First-principles data

Q: What does r²SCAN ΔSCF on r²SCAN+rVV10 geometries give for a P atom (bonded to 3 Cl, and to Ru of the surface) of intact adsorbed PCl3 on pristine RuAl (110) facet (coverage 1.00 × 10¹⁴ cm⁻²) (remark: not checked against measurements; at best metastable, as a reacted form is lower)?
A: The shift in P 2p3/2 core ionisation energy (binding energy plus adsorbate-free surface work function) relative to phosphorus attached to 3 Cl in PCl3 gas is -3.56 eV, the initial-state P 2p3/2 binding energy shift (vs. P bound to 3 Cl in gaseous PCl3, work function of the adsorbate-free surface added) is 0.05 eV and the screening contribution to the P 2p3/2 binding energy shift with respect to P bound to 3 Cl in gaseous PCl3, with the work function of the adsorbate-free surface added is -3.61 eV.

Task: estimate the RPBE ΔSCF on r²SCAN+rVV10 geometries result for a P atom (bonded to 3 H, and to Ru of the surface) of intact adsorbed PH3 on Ru(0001), with a full layer of H in fcc hollows (coverage 0.99 per nm²) (remark: not checked against measurements).
Answer: shift in P 2p3/2 core ionisation energy (binding energy plus adsorbate-free surface work function) relative to phosphorus attached to 3 H in PH3 gas -1.14 eV

Task: estimate the RPBE ΔSCF on r²SCAN+rVV10 geometries result for a P atom (bonded to 3 H, and to Mo of the surface) of intact adsorbed PH3 on pristine molybdenum (110) substrate (coverage 0.89 × 10¹⁴ cm⁻²) (remark: not checked against measurements; at best metastable, as a reacted form is lower).
Answer: shift in P 2p3/2 core ionisation energy (binding energy plus adsorbate-free surface work function) relative to phosphorus attached to 3 H in PH3 gas -3.01 eV

Task: estimate the r²SCAN ΔSCF on r²SCAN+rVV10 geometries result for a P atom (bonded to 3 C, and to Cu of the surface) of intact adsorbed PMe3 on bare Cu(111) (coverage 1.14 per nm²) (remark: not checked against measurements).
Answer: core-level P 2p3/2 binding-energy shift (relative to P bonded to 3 C in gaseous PMe3, after adding the adsorbate-free surface's work function) -0.07 eV, initial-state part of the P 2p3/2 shift (relative to P bonded to 3 C in gaseous PMe3, after adding the adsorbate-free surface's work function) 2.49 eV and final-state (screening) part of the P 2p3/2 shift (relative to P bonded to 3 C in gaseous PMe3, after adding the adsorbate-free surface's work function) -2.56 eV

Task: estimate the PBEsol ΔSCF on r²SCAN+rVV10 geometries result for a P atom (bonded to 5 F, and to O of the surface) of intact adsorbed PF5 on hydroxylated α-Al2O3(0001) surface with 15.3 bridging OH groups per nm² (coverage 0.73 × 10¹⁴ cm⁻²) (remark: not checked against measurements; at best metastable, as a reacted form is lower; a bond of the surface opens).
Answer: P 2p3/2 XPS peak shift in binding energy, referenced to P with 5 bonded F neighbours in PF5 vapour -3.72 eV

Task: estimate the r²SCAN ΔSCF on r²SCAN+rVV10 geometries result for a P atom (in a molecule with no bond to the surface; bonded to 3 O and C) of intact adsorbed BuPO3H2 on amorphous SiO2 with 4.1 OH per nm² (coverage 0.69 per nm²) (remark: not checked against measurements; one small patch, and a learned potential made the glass; the surface is metastable, as it has a lower form).
Answer: core-level P 2p3/2 binding-energy shift (relative to P bonded to 3 O and C in gaseous BuPO3H2) 0.17 eV, initial-state part of the P 2p3/2 shift (relative to P bonded to 3 O and C in gaseous BuPO3H2) 0.95 eV and final-state (screening) part of the P 2p3/2 shift (relative to P bonded to 3 O and C in gaseous BuPO3H2) -0.78 eV

Q: What does HSE06 ΔSCF on r²SCAN+rVV10 geometries give for a P atom (bonded to 3 H, and to Al of the surface) of intact adsorbed PH3 on bare AlN(10-10) (coverage 1.08 per nm²) (remark: not checked against measurements)?
A: The P 2p3/2 XPS peak shift in binding energy, referenced to P with 3 bonded H neighbours in PH3 vapour is -0.26 eV.

Task: estimate the r²SCAN ΔSCF on r²SCAN+rVV10 geometries result for a P atom (bonded to 3 H, and to Ta of the surface) of intact adsorbed PH3 on clean cubic TaN(100) in a distorted geometry (coverage 0.65 × 10¹⁴ cm⁻²) (remark: not checked against measurements; the thin slab distorts; the surface is metastable, as it has a lower form; the slab is probably too thin, so it may be 0.4 eV off).
Answer: shift in P 2p3/2 core ionisation energy (binding energy plus adsorbate-free surface work function) relative to phosphorus attached to 3 H in PH3 gas -1.91 eV, initial-state P 2p3/2 binding energy shift (vs. P bound to 3 H in gaseous PH3, work function of the adsorbate-free surface added) 1.39 eV and screening contribution to the P 2p3/2 binding energy shift with respect to P bound to 3 H in gaseous PH3, with the work function of the adsorbate-free surface added -3.30 eV

Task: estimate the r²SCAN ΔSCF on r²SCAN+rVV10 geometries result for a P atom (bonded to 3 H, and to Ir of the surface) of intact adsorbed PH3 on 0.25 ML O(fcc)/Ir(111)-(2×2) (coverage 0.98 × 10¹⁴ cm⁻²) (remark: not checked against measurements; at best metastable, as a reacted form is lower).
Answer: shift in P 2p3/2 core ionisation energy (binding energy plus adsorbate-free surface work function) relative to phosphorus attached to 3 H in PH3 gas -0.66 eV, initial-state P 2p3/2 binding energy shift (vs. P bound to 3 H in gaseous PH3, work function of the adsorbate-free surface added) 2.45 eV and screening contribution to the P 2p3/2 binding energy shift with respect to P bound to 3 H in gaseous PH3, with the work function of the adsorbate-free surface added -3.11 eV

Task: estimate the r²SCAN ΔSCF on r²SCAN+rVV10 geometries result for a P atom (bonded to 3 H, and to Ni of the surface) of intact adsorbed PH3 on bare Pnma-NiSi(010) (shortest cell edge along b) (coverage 0.89 × 10¹⁴ cm⁻²) (remark: not checked against measurements; the thin slab distorts; the surface is metastable, as it has a lower form; at best metastable, as a reacted form is lower).
Answer: shift in P 2p3/2 core ionisation energy (binding energy plus adsorbate-free surface work function) relative to phosphorus attached to 3 H in PH3 gas -1.46 eV, initial-state P 2p3/2 binding energy shift (vs. P bound to 3 H in gaseous PH3, work function of the adsorbate-free surface added) 1.58 eV and screening contribution to the P 2p3/2 binding energy shift with respect to P bound to 3 H in gaseous PH3, with the work function of the adsorbate-free surface added -3.04 eV

Q: What does PBEsol ΔSCF on r²SCAN+rVV10 geometries give for a P atom (bonded to 3 H, and to Hf of the surface) of intact adsorbed PH3 on amorphous HfO2 with 6.7 OH per nm² (coverage 0.84 per nm²) (remark: not checked against measurements; one small patch, and a learned potential made the glass)?
A: The P 2p3/2 XPS peak shift in binding energy, referenced to P with 3 bonded H neighbours in PH3 vapour is -1.17 eV.

Q: What does r²SCAN ΔSCF on r²SCAN+rVV10 geometries give for a P atom (bonded to 3 Cl, and to Si of the surface) of intact adsorbed PCl3 on clean Si(100)-p(2×2) with buckled dimers (coverage 0.85 × 10¹⁴ cm⁻²) (remark: not checked against measurements; at best metastable, as a reacted form is lower; less sure, as electrons probably drifted into a level that the hole pulls down)?
A: The P 2p3/2 XPS peak shift in binding energy, referenced to P with 3 bonded Cl neighbours in PCl3 vapour is -1.73 eV and the final-state relaxation contribution to the P 2p3/2 chemical shift from phosphorus bonded to 3 chlorine atoms in the free PCl3 molecule is -3.14 eV.

Task: estimate the r²SCAN ΔSCF on r²SCAN+rVV10 geometries result for a P atom (in HP; bonded to H, and to 4 W of the surface) of reacted PH3 (split into HP (on W) and 2 × H (on W)) on pristine tungsten (110) substrate (coverage 0.88 × 10¹⁴ cm⁻²) (remark: not checked against measurements; other products may be lower).
Answer: shift in P 2p3/2 core ionisation energy (binding energy plus adsorbate-free surface work function) relative to phosphorus attached to 3 H in PH3 gas -2.92 eV, initial-state P 2p3/2 binding energy shift (vs. P bound to 3 H in gaseous PH3, work function of the adsorbate-free surface added) 1.19 eV and screening contribution to the P 2p3/2 binding energy shift with respect to P bound to 3 H in gaseous PH3, with the work function of the adsorbate-free surface added -4.11 eV

Task: estimate the r²SCAN ΔSCF on r²SCAN+rVV10 geometries result for a P atom (bonded to 3 H, and to Zn of the surface) of intact adsorbed PH3 on clean surface of InGaZnO4 in the amorphous phase (coverage 0.86 × 10¹⁴ cm⁻²) (remark: not checked against measurements; one small patch, and a learned potential made the glass).
Answer: P 2p3/2 XPS peak shift in binding energy, referenced to P with 3 bonded H neighbours in PH3 vapour 0.91 eV, initial-state contribution to the P 2p3/2 core-level shift relative to P bonded to 3 H in gas-phase PH3 2.57 eV and final-state relaxation contribution to the P 2p3/2 chemical shift from phosphorus bonded to 3 hydrogen atoms in the free PH3 molecule -1.66 eV